{"formula": "TiSiC2", "sg": "P-4m2", "xc": "r2SCAN", "remark": "doubtful: it includes the strain energy of another functional's geometry", "energy of mixing from SiC and TiC in the F-43m structure [meV/atom]": 175.7}